Within r2SCAN+rVV10, wurtzite Al0.67Sc0.33N with P on 4.17% of the anion sites (stress-free, one quasi-random Al32Sc16P2N46 cell, uniform polarization reversal through the layered hexagonal structure) is found to have a mean anion displacement relative to the cations of 1.078 angstrom and an anion effective charge Z_eff averaged over its displacement of -2.99 e.
w-ZnO:Cd with Cd at 25% of cation sites ((0001) film at +3% biaxial strain, one quasi-random Zn36Cd12O48 cell, uniform polarization reversal through the layered hexagonal structure) was studied in r2SCAN+rVV10, where its mean anion displacement relative to the cations equals 0.984 angstrom and its anion effective charge Z_eff averaged over its displacement equals -2.10 e.
polar orthorhombic Hf0.5Zr0.5O2 with Ce substituting for 6.25% of the cations ((001) film at +3% biaxial strain, one quasi-random Hf15Zr15Ce2O64 cell, uniform polarization reversal with the polar and spacer layers swapping roles) was studied in r2SCAN+rVV10, where its mean anion displacement relative to the cations equals 0.472 angstrom and its anion effective charge Z_eff averaged over its displacement equals -1.80 e.
Within r2SCAN+rVV10, Hf0.5Zr0.5O2 (polar orthorhombic Pca2₁) doped with Be on 3.12% of the cation sublattice and charge-balanced by vacancies on 1.56% of O sites ((111) film at +2% biaxial strain, one quasi-random Zr16Hf15BeO63 cell, uniform polarization reversal with oxygen crossing the cation planes, through Pbcm) is found to have a mean anion displacement relative to the cations of 0.837 angstrom and an anion effective charge Z_eff averaged over its displacement of -1.95 e.
polar orthorhombic (Pca21) ZrO2 with Ce on 12.5% of the cation sites ((001) film at 0% biaxial strain, one quasi-random Zr28Ce4O64 cell, uniform polarization reversal through the tetragonal structure) was studied in r2SCAN+rVV10, where its mean anion displacement relative to the cations equals 0.530 angstrom and its anion effective charge Z_eff averaged over its displacement equals -1.95 e.
Within r2SCAN+rVV10, magnesium- and titanium-codoped wurtzite Al0.75Sc0.25N, with 8.33% and 8.33% of cation sites occupied, respectively (stress-free, one quasi-random Al28Sc12Ti4Mg4N48 cell, uniform polarization reversal through the layered hexagonal structure) is found to have a mean anion displacement relative to the cations of 1.024 angstrom and an anion effective charge Z_eff averaged over its displacement of -3.05 e.
polar orthorhombic (Pca21) ZrO2 with La on 6.25% of the cation sites and compensating vacancies on 1.56% of the O sites ((001) film at +1% biaxial strain, one quasi-random Zr30La2O63 cell, uniform polarization reversal with oxygen crossing the cation planes, through Pbcm) was studied in r2SCAN+rVV10, where its mean anion displacement relative to the cations equals 0.724 angstrom and its anion effective charge Z_eff averaged over its displacement equals -2.05 e.
polar orthorhombic (Pca21) ZrO2 with La on 6.25% of the cation sites and Ta on 6.25% of the cation sites ((001) film at +2% biaxial strain, one quasi-random Zr28La2Ta2O64 cell, uniform polarization reversal with oxygen crossing the cation planes, through Pbcm) was studied in r2SCAN+rVV10, where its mean anion displacement relative to the cations equals 0.768 angstrom and its anion effective charge Z_eff averaged over its displacement equals -2.07 e.
La,F-codoped polar orthorhombic ZrO2 (Pca2₁) with La on 6.25% of cation sites and F on 3.12% of anion sites (stress-free, one quasi-random Zr30La2O62F2 cell, uniform polarization reversal through the tetragonal structure) was studied in r2SCAN+rVV10, where its mean anion displacement relative to the cations equals 0.544 angstrom and its anion effective charge Z_eff averaged over its displacement equals -1.90 e.
Within r2SCAN+rVV10, Pca2₁ HfO2 with Y on 12.5% and W on 6.25% of the cation sites (stress-free, one quasi-random Hf26Y4W2O64 cell, uniform polarization reversal with the polar and spacer layers swapping roles) is found to have a mean anion displacement relative to the cations of 0.530 angstrom and an anion effective charge Z_eff averaged over its displacement of -1.94 e.
Within r2SCAN+rVV10, Y,H-codoped polar orthorhombic ZrO2 (Pca2₁) with Y on 6.25% of cation sites and H on 3.12% of anion sites (stress-free, one quasi-random Zr30Y2O62H2 cell, uniform polarization reversal through the tetragonal structure) is found to have a mean anion displacement relative to the cations of 0.551 angstrom and an anion effective charge Z_eff averaged over its displacement of -1.90 e.